CdMgO2 (Cm), cadmium self-interstitial (Cd_i), Δμ at the growth limit of lowest defect ΔHf
functional: r2SCAN with HSE06 band edges
remark: further charges may be stable
formation energy with Fermi level in mid gap: 0.44 eV

Zn2AlO2N (Cmc21), F on O's site, in equilibrium with the phases into which the crystal would decompose
functional: r2SCAN with HSE06 band edges
formation energy with Fermi level in mid gap: -0.08 eV

Nb3AgO8 (Ibam), niobium on the silver site (Nb_Ag), atomic chemical potentials pinned by the products of host decomposition
functional: r2SCAN with HSE06 band edges
remark: further charges may be stable
formation energy with Fermi level in mid gap: 2.46 eV

MgAg2GeO4 (I-4), antimony dopant on a germanium site (Sb_Ge), atomic chemical potentials pinned by the products of host decomposition
functional: r2SCAN with HSE06 band edges
formation energy with Fermi level in mid gap: 1.70 eV

L-Mg2NF, sulfur dopant on a fluorine site (S_F), Δμ at the growth limit of lowest defect ΔHf
functional: r2SCAN with HSE06 band edges
remark: further charges may be stable
formation energy with Fermi level in mid gap: 2.78 eV

alpha-WLa2O6, niobium dopant on a tungsten site (Nb_W), 4b lattice site, (x, y, z) = (0.17, 0.73, 0.99), growth limit where this defect forms most easily
functional: r2SCAN with HSE06 band edges
remark: further charges may be stable
formation energy with Fermi level in mid gap: 0.30 eV

Ba2Si3O8 (P2_1), lanthanum dopant on a barium site (La_Ba), 2a site (0.08, 0, 0.11), most favorable growth conditions for the defect
functional: r2SCAN with HSE06 band edges
remark: further charges may be stable
formation energy with Fermi level in mid gap: -0.45 eV

Rb2Bi2Se3O9F2 (Cm), lead dopant on a bismuth site (Pb_Bi), 2a site (0.71, 0, 0.18), most favorable growth conditions for the defect
functional: r2SCAN with HSE06 band edges
formation energy with Fermi level in mid gap: -0.59 eV

hexagonal La2O3 (P-3m1), calcium dopant on a lanthanum site (Ca_La), Δμ at the growth limit of lowest defect ΔHf
functional: r2SCAN with HSE06 band edges
remark: further charges may be stable
formation energy with Fermi level in mid gap: -0.22 eV

SnSrTeO6 (P312), aluminum dopant on a tin site (Al_Sn), Δμ at the growth limit of lowest defect ΔHf
functional: r2SCAN with HSE06 band edges
remark: further charges may be stable
formation energy with Fermi level in mid gap: 0.94 eV

Ti2HfCaO7 (P-1), aluminum dopant on a titanium site (Al_Ti), 2i, frac. coords. 0.37 0.13 0.75, growth conditions minimizing the defect's E_form
functional: r2SCAN with HSE06 band edges
formation energy with Fermi level in mid gap: 0.14 eV

UCaBa2O6 (C2/m), vanadium dopant on a uranium site, Δμ at the growth limit of lowest defect ΔHf
functional: r2SCAN with HSE06 band edges
formation energy with Fermi level in mid gap: 1.49 eV

CaFe2O4-type La2BaO4, yttrium dopant on a barium site (Y_Ba), Δμ at the growth limit of lowest defect ΔHf
functional: r2SCAN with HSE06 band edges
remark: further charges may be stable
formation energy with Fermi level in mid gap: 0.09 eV

Zr7Ba2O16 (R-3), chlorine dopant on an oxygen site (Cl_O), 18f site at (0.01, 0.27, 0.96), most favorable growth conditions for the defect
functional: r2SCAN with HSE06 band edges
remark: further charges may be stable
formation energy with Fermi level in mid gap: 1.01 eV

BaGe4O9 (P321), barium self-interstitial (Ba_i), Δμ at the growth limit of lowest defect ΔHf
functional: r2SCAN with HSE06 band edges
remark: The perfect crystal gains by a distortion that a defect or a carrier set off in another calculation, so it is probably unstable at 0 K, and these numbers are for the undistorted form
formation energy with Fermi level in mid gap: 1.42 eV

Ba2Sc2B4O11 (C2/c), barium on the scandium site (Ba_Sc), 4a site (0, 0, 0), most favorable growth conditions for the defect
functional: r2SCAN with HSE06 band edges
remark: further charges may be stable
formation energy with Fermi level in mid gap: 1.12 eV

GeSe2O6 (P2_1/c), aluminum dopant on a germanium site (Al_Ge), Δμ at the growth limit of lowest defect ΔHf
functional: r2SCAN with HSE06 band edges
formation energy with Fermi level in mid gap: -0.18 eV

Nb3KO8 (Cmcm), molybdenum dopant on a niobium site (Mo_Nb), 8f site at (0, 0.37, 0.06), most favorable growth conditions for the defect
functional: r2SCAN with HSE06 band edges
formation energy with Fermi level in mid gap: -0.96 eV

CuY3O6 (P-1), yttrium self-interstitial (Y_i), atomic chemical potentials pinned by the products of host decomposition
functional: r2SCAN with HSE06 band edges
remark: further charges may be stable
formation energy with Fermi level in mid gap: 2.61 eV

Al4SiO8 (C2/m), Co on Al's site, site 4i at 0.24 0 0.64, in the growth that favours it most
functional: r2SCAN with HSE06 band edges
formation energy with Fermi level in mid gap: 0.41 eV

scheelite-type MoCaO4 (I4_1/a), molybdenum self-interstitial (Mo_i), Δμ at the growth limit of lowest defect ΔHf
functional: r2SCAN with HSE06 band edges
remark: further charges may be stable
formation energy with Fermi level in mid gap: 0.62 eV

orthorhombic VBiO4, silicon dopant on a vanadium site (Si_V), Δμ at the growth limit of lowest defect ΔHf
functional: r2SCAN with HSE06 band edges
formation energy with Fermi level in mid gap: 0.69 eV

Ti2PtBa4O10 (Cmce), niobium dopant on a titanium site (Nb_Ti), Δμ at the growth limit of lowest defect ΔHf
functional: r2SCAN with HSE06 band edges
formation energy with Fermi level in mid gap: 0.45 eV

CdRbCl3 (Pnma), manganese dopant on a cadmium site (Mn_Cd), Δμ at the growth limit of lowest defect ΔHf
functional: r2SCAN+rVV10 with HSE06 band edges
formation energy with Fermi level in mid gap: 0.04 eV